First-principles data

MgRh5 (space group No. 155) by vdW-DF-cx => cell volume per atom 13.9 Å³ per atom
Sn3Si5 (space group No. 160) by HISS+SOC => computed electronic band gap 0.67 eV
Rb3LuBrCl5 (space group P1) by DFT (r2SCAN) => electron effective mass 0.45 mₑ
La2AlTe (space group Cmcm), on the lattice of La2InTe by DFT (r2SCAN) => frequency of the lowest Γ-point optical mode (negative values denote imaginary frequencies) 40.39 cm^-1
PdPtSb (space group No. 216) by DFT-LDA => cell volume per atom 19.2 Å³ per atom
Ca6Ge2O (space group Fm-3m) by DFT (r2SCAN) => frequency of the lowest Γ-point optical mode (negative values denote imaginary frequencies) -71.66 cm^-1
Ba2Rh4Ga2AsP (space group No. 38) by hybrid DFT (HSE06) => polycrystalline shear wave velocity 2.505 km/s, Θ_D (elastic) 300.0 K
boron trichloride (space group No. 176), under 4 GPa by vdW-DF3-opt2 => frequency of the lowest Γ-point optical mode (negative values denote imaginary frequencies) 76.16 cm^-1